NO adsorbed on (110)-oriented Mo precovered with ethylbenzene at 1.7 × 10¹⁴ molecules/cm², 1.75 nm² cell, PhEt: ethylbenzene by optB88-vdW//rev-vdW-DF2 (remark: the same calculation in rev-vdW-DF2 missed its lab check on clean surfaces; the search may have missed a lower arrangement of the layer; the clean surface's cell may differ in width) → change in adsorption energy from the clean surface (positive if weaker) -0.10 eV
pristine bixbyite-type In2O3(111), surface In atom (bonded to 5 O, and to N of the adsorbate; 1.2 Å below the adsorbate-free surface's top heavy atom) beside intact adsorbed pyridine, areal coverage of 0.56 per square nanometer by PBEsol ΔSCF on r2SCAN+rVV10 geometries (remark: its calibration, in a metal, may not carry over) → core-level In 3d5/2 binding energy (from the vacuum level of the adsorbate-free surface, calibrated to one measured line) 449.50 eV
theta-alumina, F dopant on an O site next to a F dopant on an O site (F(O)–F(O)), charge -1, spin 1/2, on the O site with 3 Al at a mean 1.83 Å and the O site with 3 Al at a mean 1.79 Å, about C1 symmetry, nucleus: O with 3 Al at 1.75 to 1.90 Å, 3.06 Å from the atom with the most spin by HSE06 hybrid DFT → principal ¹⁷O hyperfine value (smallest in size) -35.7 MHz, principal ¹⁷O hyperfine value (middle in size) -35.7 MHz, principal ¹⁷O hyperfine value (largest in size) -50.2 MHz, core-polarization part of the isotropic ¹⁷O hyperfine coupling 3.18 MHz
aluminum nitride, Ca dopant on an Al site next to a Ti dopant on an Al site (Ca(Al)–Ti(Al)), charge +1, spin 1/2, about C1 symmetry, nucleus: Ti with 4 N at 1.85 to 1.93 Å, part of the defect, 4.76 Å from the atom with the most spin by r2SCAN on HSE06 geometries (remark: transition-metal guests' couplings missed their lab check; in a test radical the isotropic part was over 25% off the all-electron value) → isotropic ⁴⁷Ti hyperfine coupling a -0.03 MHz, axial ⁴⁷Ti hyperfine coupling b (A∥ = a + 2b) -0.04 MHz
4H-SiC in P63mc, Be on Si's site next to Mg on Si's site, in its lowest form at each charge by r2SCAN meta-GGA (remark: the spin is unsure; not checked against measurements) → transition level above valence band (0/-1) 0.41 eV, pressure coefficient of the transition level's height above the valence band (0/-1) 0 meV/GPa, pressure coefficient of the transition level's depth below the conduction band (0/-1) 2 meV/GPa
cubic diamond (carbon), substitutional B dopant next to a substitutional O dopant (B(C)–O(C)), charge -2, spin 1/2, about C1 symmetry, nucleus: B with 1 O at 1.44 Å and 3 C at 1.57 to 1.61 Å, part of the defect, 2.77 Å from the atom with the most spin by HSE06 hybrid DFT → quadrupole coupling eQVzz/h of ¹¹B 1.60 MHz, field-gradient asymmetry η 0.27, net spin on the atom (in its Voronoi cell) 0.000 electrons, net p spin on the atom (in its PAW sphere) -0.001 electrons
reaction Zr(MeCp)2* → Zr(MeCp)* + (MeCp)* on Si-terminated ZrSi2(021) (axes c < a < b) by RPBE//rev-vdW-DF2 (remark: DFT didn't follow the whole path) → activation barrier from the adsorbed reactant 1.18 eV
BN in F-43m, Gd on B's site, in the growth that favours it most, with chemical potentials relative to the elements of -2.75 eV for Gd and -1.6 eV for B by r2SCAN with HSE06 band edges (remark: not converged with the cell's size; the guest's 4f shell is frozen; not checked against measurements) → formation energy with Fermi level at valence band top (charge +2) 11.26 eV, formation energy with Fermi level at valence band top (charge 0) 12.01 eV, formation energy with Fermi level in mid gap 12.01 eV